Calculated properties

Within DFT (r2SCAN), interstitial F at the coincidence interface of tetragonal MoSi2(110) with TiN(001) (one solute atom per 1.06 nm², matched at 6:12 surface cells, rotated by 1.7°, TiN strained by 2.7% and -3.8%) (remark: not checked against measurements; an idealized interface, with no sites tried inside the TiN) is found to have a segregation energy at the most stable site, relative to an interstitial site in bulk MoSi$_2$ (negative = favourable) of -4.02 eV.